Simulation summary

Compound  Space group  Case  Method  Remark  Result
Si–Sn bond oxidation by peracetic acid in water (SiH₃–SnH₃ cluster model of SiGeSn)  -  3 further explicit waters, etchant at 1 mol/L, a second alternative to the lowest path found, multistep oxidation  ωB97M-V/SMD//B3LYP-D4  this method missed its lab check; rough, as a constrained structure stands in for a saddle  activation free energy at 25 °C (largest rise from the reactants or any earlier minimum) 111.6 kJ mol⁻¹
elementary step AlCl₂* + NiCl₂* → AlCl₃* + NiCl* on Al-terminated Ni₂Al₃(101̄1)  -  -  RPBE//rev-vdW-DF2  the path may rise further; only an estimate, as no saddle converged  E_act vs. separately adsorbed reactants 0.93 eV
Pt in place of one Si atom 4.5 Å below the Mo/Si-terminated tetragonal MoSi2(110) surface  -  -  rev-vdW-DF2  this method missed its lab check on pure metals  Pt_Si defect formation energy with chemical potentials from solid Pt and solid Si 2.23 eV
hydroxylated monoclinic HfO2(-111), with 2.3 terminal OH and 2.3 bridging OH per nm²  -  S atom (bonded to O and Cl, and to O of the surface; accepting an H bond from O) of intact adsorbed SOCl2, coverage 0.76 per nm²  r2SCAN ΔSCF on r2SCAN+rVV10 geometries  not checked against measurements; partly dissociated, with a bond stretched by over 18%; at best metastable, as a reacted form is lower  ΔEIS(S 2p3/2) relative to S bonded to O and 2 Cl in gaseous SOCl₂ -0.78 eV
hydroxylated β-Ga2O3(010), with 5.8 terminal OH and 5.8 bridging OH per nm²  -  O atom (in HO2; bonded to H and O) of the adsorbed product of the step OH* + H2O2 → OOH* + H2O, coverage 0.73 per nm²  r2SCAN ΔSCF on r2SCAN+rVV10 geometries  its lab check passed, but had no case like this; the product may have lower forms; less sure, as electrons probably drifted into a level that the hole pulls down  O 1s core ionization energy (relative to the vacuum level of the surface with no adsorbate, calibrated using one experimental peak) 538.75 eV; O 1s core-level shift with respect to the substrate line 3.01 eV; final-state (screening) contribution to the O 1s binding energy shift from the substrate line 1.18 eV
hexagonal Co  P6₃/mmc  step edge parallel to [1̄21̄0] between (101̄0) terraces, (303̄1) vicinal slab, no reconstruction, step height 1 layer, terrace width 11.9 Å, short first interlayer spacing on the terrace, lowest-energy step-edge termination (PBEsol), minimum coordination number 8 at Co, mean for Co sites of coordination number 8 within 2.92 Å  GGA-PBEsol  -  outward relaxation perpendicular to the vicinal surface relative to the bulk-terminated position -0.08 Å; average bond length change relative to bulk -1.2 %; centroid of the occupied d-projected DOS with respect to EF -2.04 eV; atomic moment μat 1.76 μB
Si dangling bond back-bonded to one Ge, one O and one Si near the interface of HfO₂/SiO₂ on Si₀.₅Ge₀.₅(001) pseudomorphically strained to Si  -  0.4 Å into the Si0.5Ge0.5 from interface 4, the lower (001) face of Si0.5Ge0.5 against SiO2, total charge +1, reaction: Si-H → bare Si + H in a nearby bond  r²SCAN  one path at one site in one model; the same calculation in HSE06 missed its lab check  reverse activation energy 0.87 eV
orthorhombic Ta₃N₅  -  lead on the tantalum site (PbTa), 8f site, 6-fold N coordination, ⟨d⟩ = 2.09 Å  HSE  not checked against measurements  most positive stable charge state 3 e
diamond cubic Si  -  chromium–gold complex (Crᵢ–Au_Si), charge 0, spin 3/2, about C3v symmetry, nucleus: Si with 4 Si at 2.36 to 2.42 Å and 1 Cr at 2.75 Å, 2.75 Å from the atom with the most spin, mean of 3 alike  PBEsol on HSE06 geometries  may be spin-contaminated; sensitive to the k-mesh; the isotropic part lacks core polarization  isotropic hyperfine constant a(²⁹Si) 1.48 MHz; ²⁹Si anisotropic hyperfine parameter b (with A∥ = a + 2b) -2.19 MHz
clean W(110)  -  band of the bend of CH bonded to two C and two W (mixed with the C-C stretch of CH bonded to two C and W; one mode per cell) at the reacting site after the step aniline → NHPh* + H* (aniline dissociates at a bond to H), cell area 1.1 nm²  rev-vdW-DF2  not checked against measurements; the product may have lower forms  IR intensity per cell from the dynamic dipole normal to the surface 5.6 km/mol
O₃ on hexagonal La₂O₃(0001) after fluorination, bearing 15.0 F per square nanometre  -  adsorbed without dissociation, 0.83/nm²  r2SCAN+rVV10  one of several forms of this termination; the surface is metastable, as it has a lower form; a bond of the surface opens  adsorbate net charge from Bader analysis -0.76 e; shift in the local vacuum level above the surface upon adsorption 0.18 eV; size of the Hirshfeld-partitioned spin moment on the adsorbed species 0.96 μB
the reaction (Cp)* → CHCHCHCHCH* on Co/Si-terminated CoSi2(110)  -  -  r2SCAN+rVV10//rev-vdW-DF2  not checked against measurements  reaction energy with each species adsorbed separately -0.09 eV
4H-SiC  -  vanadium on the silicon site adjacent to sulfur on the carbon site, 4H polytype, charge +1, spin 1, on the quasi-cubic site of C and the quasi-cubic site of Si, about C3v symmetry, nucleus: C with 4 Si at 1.87 to 1.89 Å, 4.05 Å from the atom with the most spin, mean of 6 alike  r2SCAN on HSE06 geometries  in a test radical the isotropic part was over 25% off the all-electron value  ¹³C isotropic hyperfine parameter a_iso 3.75 MHz; anisotropic ¹³C HFC A_aniso (A∥ = A_iso + 2A_aniso) 0.51 MHz
HfSiO4  I41/amd  S on O's site next to a vacancy of O, in the lowest form on its migration path  GGA-PBEsol  not checked against measurements  relaxation volume ΔV_rel of the 0 charge state 6.2 Å³
N diffusion toward the bulk at the Ru(101̄1) surface  -  N_ads → N_sub for the weakest-bound of 3 adatoms per cell (4.5 atoms nm⁻²), minimum-energy sites, subsurface site taken within the first 2.15 Å, coadsorbates staying on the surface  rev-vdW-DF2  not checked against measurements  zero-point-exclusive overall barrier height 1.73 eV; zero-point vibrational energy (ZPVE) correction to the barrier height -0.01 eV; attempt frequency at 300 °C 6.7e+12 s⁻¹
the reaction CH2NH* → CH2* + NH* on Si-terminated HfSi(210) (axes b < c < a)  -  -  harmonic transition-state theory on RPBE//rev-vdW-DF2  -  200 °C forward rate constant, log10(k/s⁻¹) 0.2; 300 °C forward rate constant, log10(k/s⁻¹) 2.6; 400 °C forward rate constant, log10(k/s⁻¹) 4.3; log10 kb (s⁻¹ per site, unit coverages) at 300 °C -6.8; log10 of the reaction probability per gas-surface collision at 300 °C -6.6
(001)Si/SiO₂ structure  -  Si dangling bond (backed by two Si and one O) with P in place of the Si (charge 0; 1.1 Å into the Si from the interface; nearest its centre are P at 0.0 Å, O at 1.6 Å and Si at 2.3 Å) in a stack  PBEsol on HSE06 geometries  atoms' shifts narrowly missed their lab check; one small model of the interface  defect-induced initial-state ΔEB(O 1s) for one atom at a distance of 1.6 Å from the defect center 0.43 eV; defect-induced Si 2p XPS binding energy shift in the initial-state approximation, averaged over 2 atoms located 2.3 Å from the center of the defect 0.28 eV; defect-induced initial-state ΔEB(Si 2p) for one atom at a distance of 3.2 Å from the defect center 0.12 eV; defect-induced initial-state ΔEB(Si 2p) for one atom at a distance of 3.7 Å from the defect center 0.02 eV; defect-induced initial-state ΔEB(O 1s) for one atom at a distance of 3.7 Å from the defect center -0.01 eV; mean initial-state Si 2p core-level shift (CLS) in binding energy due to the defect for 2 atoms at 3.8 Å from its centre (lower in value of 2 inequivalent sets there) -0.03 eV
atomic F adsorbed on Ru/Si-terminated CsCl-type RuSi(110) precovered with 15.4 F per nm²  -  surface cell area 0.97 nm²  RPBE//rev-vdW-DF2  the same calculation in rev-vdW-DF2 missed its lab check on clean surfaces; the surface itself rearranges; the layer rearranges into a lower form than its reference; an adsorbed state may be short-lived; the layer has a lower arrangement that the search missed; the search may have missed a lower arrangement of the layer; may include a further rebuilding of the surface; the layer is metastable  adsorption energy, with more negative values meaning stronger binding -3.29 eV
alpha-quartz SiO2  P3221  F on O's site next to interstitial H, net spin 0 μB at charge +2 and 1 μB at charge +1, in a metastable form at charge +1  HISS  one charge is never the lowest (negative U); the pair isn't bound at some charges; such values missed their lab check  E_rel (q = +2, from the q = +1 geometry) 3.13 eV
Dy-doped wurtzite GaN with Dy on 4.17% of cation sites  -  zero stress, single Ga₄₆Dy₂N₄₈ SQS, homogeneous polarization switching via the nonpolar h-BN-like phase  r2SCAN+rVV10  not checked against measurements  activation barrier for ferroelectric switching 456.7 meV per formula unit; energy of the switched state referenced to the as-built state, dopants staying on the same sites 0.0 meV per formula unit; spontaneous polarization Ps (half the switched charge along c) 131.3 μC cm⁻²
hexagonal Ti₂AlN  P6₃/mmc  vacancy-assisted silver migration, on the Al sublattice, in a pair with one Al vacancy  optB86b-vdW on r2SCAN geometries  not checked against measurements  solute–vacancy binding energy (positive = attractive) -0.04 eV
β-Si₃N₄  -  oxygen–oxygen complex (Oᵢ–O_N), N site in a shell of 3 Si, mean radius 1.74 Å, charge states -2 and -3 with net moments of 1 μB and 0 μB respectively  HISS  one charge is never the lowest (negative U); this method missed its lab check  triple acceptor level (2-/3-) above Ev 5.27 eV; triple acceptor level (2-/3-) below Ec 1.35 eV
the reaction Al(CH3CH(CH2)CH3)(Me-amd)* → Al(Me-amd)* + CH3CH(CH2)CH3* on Al/Cu-terminated θ-CuAl2(101)  -  Me-amd: N,N'-dimethylacetamidinate  r2SCAN+rVV10//rev-vdW-DF2  the same calculation in rev-vdW-DF2 missed its lab check  barrier height from the adsorbed reactant to the transition state 0.61 eV
*Al(CH₃CH(CH₂)CH₃)2Cl → *Al(CH₃CH(CH₂)CH₃)2 + *Cl on RuAl(110) (Al/Ru termination)  -  -  optB88-vdW//rev-vdW-DF2  this method puts whole depositions too far uphill  reaction energy with each species adsorbed separately 0.20 eV
amorphous In-Ga-O with In:Ga = 2:1  -  O atom (bonded to 1 In and 2 Ga; 2.62 Å from the defect) at an O vacancy holding two H (charge 0; as two H on metals; the missing O was bonded to 1 In and 2 Ga; nearest metals Ga at 2.0 Å, Ga at 2.1 Å, In at 2.4 Å, In at 2.9 Å and Ga at 3.6 Å)  LAK on r2SCAN geometries  such values missed their lab check; a learned potential made the glass  oxygen-17 quadrupolar coupling C_Q 5.57 MHz
bare AlN(101̄0) surface  -  ordered monolayer of the thiol C4H10S (R-SH → RS* + H*, R = butyl, H* on a surface anion), surface density 4.32 molecules per nm², 2 in each cell  rev-vdW-DF2  this kind of calculation missed its lab check  coating thickness t (highest atom of the surface before coating to highest atom of the monolayer, H ignored) 6.4 Å
amorphous In-Zn-O with In:Zn = 2:1  -  In atom (bonded to 5 O; to 6 O without the defect; 2.41 Å from the defect) at an O vacancy holding one H (charge +1; as H on metal; the missing O was bonded to 3 In; nearest metals In at 2.0 Å, In at 2.3 Å, In at 2.4 Å, In at 3.1 Å and In at 3.2 Å)  HSE06 on r2SCAN geometries  such values missed their lab check, which had only other elements; a learned potential made the glass; the structure isn't a minimum in HSE06  quadrupole coupling constant C_Q of ¹¹⁵In -331 MHz
Al2SiO5 on GaN(0001)  -  Ga atom (bonded to 1 O at 1.91 Å and 3 N at 1.92 to 1.96 Å; bonded to the added O; 1.6 Å into the GaN from the interface at the N face (000-1) of GaN) at an N dangling bond (backed by three Ga) with O in place of the N (charge 0; 1.2 Å into the GaN from the interface at the N face (000-1) of GaN) in a stack  r2SCAN ΔSCF on HSE06 geometries  atoms' shifts narrowly missed their lab check; one small model of the interface  Ga 2p CLS vs. the mean BE in the defect-free GaN interior 0.33 eV
a P vacancy with added F near the interface of pseudomorphic In0.5Ga0.5As on InP(001)  -  2.3 Å into the InP from interface 1  HSE  one site in one model; one charge is only metastable; includes a wider rearrangement of the stack; this method missed its lab check  +1/0 CTL relative to the In₀.₅Ga₀.₅As VBM -0.02 eV
cubic diamond (C)  -  molybdenum on a lattice site (MoC), q = -1, 1 unpaired spin  HSE06 (partly with r2SCAN force constants) + T-matrix  not checked against measurements; leaves out scattering by the defect's spin or reorientation; rough, as its electronic state depends on the k-points; the force constants are rough  lowest resonant phonon-scattering frequency, sharp or broad, from the scattering phase shifts 5.3 THz
cubic CoSi  P2₁3  O atoms randomly occupying interstitial sites, 6.2 per 100 host sites, ferromagnetic initial configuration  GGA-PBEsol  -  mean absolute local magnetic moment 0.01 μB; highest absolute value of the atom-resolved magnetic moments mi 0.44 μB
surface-hydroxylated anatase TiO₂(001) (4.7 OH_t/nm²)  -  C atom (in C7H18NSi, which has no bond to the surface; bonded to 2 H, N and C; one of 2 alike) of reacted trimethyl(pyrrolidino)silane (turned into C7H18NSi (with H from the slab, with no bond to the surface)), θ = 0.78 nm⁻²  r2SCAN ΔSCF on r2SCAN+rVV10 geometries  its lab check passed, but had no case like this; the real surface's full reconstruction is left out; other products may be lower  C 1s core ionization energy (relative to the vacuum level of the surface with no adsorbate, calibrated using one experimental peak) 291.98 eV